Calculated properties

Formula & Space group & Case & Functional & Remark & Result \\
\hline
(001)-oriented CsO4Br surface & I41/amd, #141 & 14.8 Å film & r2SCAN+D3(BJ) & - & ionization potential 7.64 eV \\
Ca2Pd4SnSi3 & P-4m2 & - & HSE12 & - & density of states within about 0.4 eV of the Fermi level 0.344 states/eV per atom \\
Pb2SrO2Cl2 & C2/m, #12 & - & DFT (LDA) & doubtful & hole mass (harmonic mean over directions) 2.511 m_e \\
Ti2MoCu & P4/mmm & Mn substituting for Ti, 1 in 16 & WC & doubtful: it includes the strain energy of another functional's geometry & substitution energy 0.84 eV \\
(110)-oriented Zn2Ca3Sr surface & P4mm, #99 & 5.3 Å film & BLYP & - & work function 1.18 eV \\
In2AuPd5 & I4/mmm, #139 & neutral vacancy on the gold sublattice, 32-atom cell & MGGAC & - & density of states within about 0.4 eV of the Fermi level 0.454 states/eV per atom \\
TiPd3 & I4/mmm & (100) surface, 3.9 Å film & DFT-PBEsol & - & calculated band gap 0.00 eV \\
Ga6Ti & P63/mmc, #194 & substitutional magnesium impurity at the titanium site, 1 in 6 & DFT (LDA) & - & density of states within about 0.4 eV of the Fermi level 0.381 states/eV per atom \\
SrTe3 & P-421m & - & DFT (r2SCAN) & - & energy of formation -0.93 eV per atom \\
Cu2CdSiS2Se2 & Fmm2 & - & MACE-MPA-0 (machine-learned potential) & - & shear modulus (Hill average) 22.73 GPa; Young's modulus (Hill average) 60.79 GPa; Poisson's ratio (Hill average) 0.337; longitudinal speed of sound in a polycrystal 4.413 km/s; transverse speed of sound in a polycrystal 2.187 km/s; elastic Debye temperature 263.3 K \\
PdAg2O2 & C2/m, #12 & neutral vacancy on the silver sublattice, 35-atom cell, from the pure elements & r2SCAN+D3(BJ) & doubtful: it includes the strain energy of another functional's geometry & defect formation energy 1.17 eV \\
IrNb3 & Pm-3n, #223 & substitutional bismuth impurity at the niobium site, 1 in 24 & DFT (r2SCAN) & - & density of states within about 0.4 eV of the Fermi level 0.684 states/eV per atom \\